La2HfZrO7 (space group Cm) by HSE06 (remark: doubtful: it includes the strain energy of another functional's geometry) → La2Zr2O7–La2Hf2O7 mixing energy (C2/m endmembers as reference) -0.040 meV atom⁻¹